compound; system; method; remark; result
amorphous SiO2 surface with 4.1 OH groups per nm²; band of the bend of OH bonded to Si (one mode per cell) at the reacting site after the step O-H* + SiMe3Cl → O-SiMe2Cl* + CH4, lateral cell size 1.5 nm²; rev-vdW-DF2; "not checked against measurements; one small patch, and a learned potential made the glass; the product may have lower forms"; infrared intensity I⊥ (per cell, field perpendicular to the surface plane) 10 km/mol
amorphous-phase Al2O3; one H2 molecule, single-cell bottleneck in a ring containing 5 aluminum and 5 oxygen atoms, center-to-nearest-atom distance 1.77 Å in the pristine glass, closest approach 1.76 Å between H and O; PBE0-D3(BJ) on r2SCAN+rVV10 geometries; "not checked against measurements; a learned potential made the glass"; "permeation barrier (highest point on the lowest-barrier path through the glass, relative to the free gas) 1.35 eV; Ea for diffusion (highest transition state on the easiest route through the glass vs. the most stable site) 1.46 eV"
gallium(III) arsenide; Si–H defect pair (Si_As–H_i), charge 0, atom: As with 4 Ga at 2.41 to 2.47 Å, 3.2 Å from the defect; r2SCAN; -; "net Bader charge on As in the ground state -0.66 e; shift in the QTAIM atomic charge of As from its value in the defect-free crystal 0.01 e"
silicon; Zn–F defect pair (Zn_Si–F_i), charge +1, spin 1, about Cs symmetry, nucleus: Si with 4 Si at 2.36 to 2.37 Å, 3.69 Å from the atom with the most spin, mean of 6 alike; DD-PBE0 on HSE06 geometries; "the ground state is unsure; not fully relaxed; sensitive to the k-mesh"; spin-up minus spin-down electron count in the atom's Voronoi cell 0.026 electrons